Within r2SCAN+rVV10, one H2O molecule in TiSi2O6 in non-crystalline form (at one cell's bottleneck, in a ring of 3 Ti, 6 Si and 9 O atoms, centred 2.05 Å from the nearest atom of the undisturbed glass, closest contact H to O 1.85 Å, at the transition state) (remark: a learned potential made the glass; bonds of the glass change; a lower path may be missing) is found to have a q_Bader(molecule) of 0.00 e, a longest intramolecular bond length of 0.968 Å, a maximum atomic displacement of the glass of 0.79 Å and a glass deformation energy E_def of 0.46 eV.
Within r2SCAN+rVV10//rev-vdW-DF2, the reaction CH3CH2I* → C2H5* + I* on Rh(111) precovered with 1.9 acac per nm² (1.57 nm² cell, acac: acetylacetonate) (remark: the same calculation in rev-vdW-DF2 missed its lab check on clean surfaces' barriers; any barrier to entering the layer is left out; the slab's lower magnetic state isn't used) is found to have an apparent activation energy relative to the gas-phase reactant of -0.97 eV.
Interstitial B in InAl3P4 in P-43m (an ordered alloy) was studied in r²SCAN, where its d_min(B–P), q = +3 equals 2.08 Å, its d_min(B–P), q = +2 equals 1.99 Å, its d_min(B–P), q = +1 equals 1.89 Å, its d_min(B–P), q = 0 equals 1.89 Å and its d_min(B–P), q = -1 equals 1.94 Å.
Within HSE06 on r2SCAN geometries, an O atom (bonded to 1 In, 1 Ga and 1 Zn; 3.50 Å from the defect) at an O vacancy (charge 0; the missing O was bonded to 1 In, 2 Ga and 1 Zn; nearest metals In at 1.6 Å, Ga at 1.6 Å, Ga at 2.7 Å, Zn at 3.1 Å and Ga at 3.2 Å) in amorphous oxide with a metal composition of In:Ga:Zn = 3:2:1 (remark: such values missed their lab check; a learned potential made the glass; the structure isn't a minimum in HSE06; the sign means little, as η is near 1) is found to have a ¹⁷O quadrupole coupling constant (C_Q) of 4.52 MHz.